Computed values

* amorphous Si68Al32 oxynitride with 55% N: r²SCAN+rVV10 (remark: a learned potential made the glass) gravimetric density 2.901 g/cm³, elastic modulus 180 GPa, average number of nearest neighbors per cation 4.06, average bond distance 1.754 Å, ΔE_form -1.90 eV atom⁻¹
* a-In0.72Si0.28O1.64: r²SCAN+rVV10 (remark: a learned potential made the glass) gravimetric density 5.705 g/cm³, elastic modulus 98.2 GPa, average number of nearest neighbors per cation 5.24, average bond distance 2.051 Å, ΔE_form -2.15 eV atom⁻¹
* a-Al0.68Si0.25B0.07O1.625: r²SCAN+rVV10 (remark: a learned potential made the glass) gravimetric density 2.849 g/cm³, elastic modulus 112 GPa, average number of nearest neighbors per cation 4.31, average bond distance 1.746 Å, ΔE_form -3.07 eV atom⁻¹
* a-Ge0.31Sb0.29Te0.15S0.25: r²SCAN+rVV10 (remark: a learned potential made the glass) gravimetric density 4.992 g/cm³, elastic modulus 31.3 GPa, average coordination number 2.97, average bond distance 2.598 Å, ΔE_form -0.0300 eV atom⁻¹
* a-Al0.81Ta0.07Hf0.06La0.06O1.6: r²SCAN+rVV10 (remark: a learned potential made the glass) gravimetric density 4.462 g/cm³, elastic modulus 151 GPa, average number of nearest neighbors per cation 4.97, average bond distance 1.916 Å, ΔE_form -3.29 eV atom⁻¹
* amorphous As36Se57S7: r²SCAN+rVV10 (remark: a learned potential made the glass) gravimetric density 4.230 g/cm³, elastic modulus 14.9 GPa, average coordination number 2.36, average bond distance 2.404 Å, ΔE_form -0.0263 eV atom⁻¹
* a-Al0.3Zn0.29In0.24Si0.17O1.44: r²SCAN+rVV10 (remark: a learned potential made the glass) gravimetric density 4.514 g/cm³, elastic modulus 98.8 GPa, average number of nearest neighbors per cation 4.54, average bond distance 1.923 Å, ΔE_form -2.40 eV atom⁻¹
* a-ZrHfAlSiOxNy (Zr:Hf:Al:Si = 64:16:12:8, O:N = 71:29): r²SCAN+rVV10 (remark: a learned potential made the glass) gravimetric density 5.880 g/cm³, elastic modulus 150 GPa, average number of nearest neighbors per cation 5.77, average bond distance 2.090 Å, ΔE_form -2.95 eV atom⁻¹
* a-Ge0.44Sb0.2S0.36: r²SCAN+rVV10 (remark: a learned potential made the glass) gravimetric density 4.426 g/cm³, elastic modulus 39.8 GPa, average coordination number 3.11, average bond distance 2.481 Å, ΔE_form -0.0631 eV atom⁻¹
* a-ZrAlSrLaOxNy (Zr:Al:Sr:La = 64:17:14:5, O:N = 62:38): r²SCAN+rVV10 (remark: a learned potential made the glass) gravimetric density 5.017 g/cm³, elastic modulus 118 GPa, average number of nearest neighbors per cation 5.67, average bond distance 2.211 Å, ΔE_form -2.74 eV atom⁻¹
* a-Si0.71B0.23Al0.06O1.855: r²SCAN+rVV10 (remark: a learned potential made the glass) gravimetric density 2.152 g/cm³, elastic modulus 52.1 GPa, average number of nearest neighbors per cation 3.76, average bond distance 1.581 Å, ΔE_form -2.87 eV atom⁻¹
* a-Sb0.35Te0.54S0.11: r²SCAN+rVV10 (remark: a learned potential made the glass) gravimetric density 5.635 g/cm³, elastic modulus 21.0 GPa, average coordination number 2.57, average bond distance 2.826 Å, ΔE_form -0.0257 eV atom⁻¹
* amorphous W50Al29Ni21: r²SCAN (remark: a learned potential made the glass) gravimetric density 12.77 g/cm³, average coordination number 12.4, average bond distance 2.747 Å, ΔE_form 0.0626 eV atom⁻¹
* a-In0.36Ga0.25Zn0.25Sn0.14O1.445: r²SCAN+rVV10 (remark: a learned potential made the glass) gravimetric density 6.213 g/cm³, elastic modulus 111 GPa, average number of nearest neighbors per cation 5.07, average bond distance 2.049 Å, ΔE_form -1.79 eV atom⁻¹
* a-In0.13Ge0.26Te0.61: r²SCAN+rVV10 (remark: a learned potential made the glass) gravimetric density 5.584 g/cm³, elastic modulus 26.1 GPa, average coordination number 2.95, average bond distance 2.767 Å, ΔE_form -0.0710 eV atom⁻¹
* a-Se70As17Sb13: r²SCAN+rVV10 (remark: a learned potential made the glass) gravimetric density 4.699 g/cm³, elastic modulus 17.5 GPa, average bond distance 2.497 Å, ΔE_form -0.0394 eV atom⁻¹